DFT results

At the r²SCAN level, ScMg2Ag3 (P4/mmm) shows an Im ε_inter at ħω = 0.5 eV of 97, an Im ε_inter at ħω = 0.75 eV of 41, an Im ε_inter at ħω = 1 eV of 20, an Im ε_inter at ħω = 1.25 eV of 13, an Im ε_inter at ħω = 1.5 eV of 11 and an Im ε_inter at ħω = 2 eV of 11.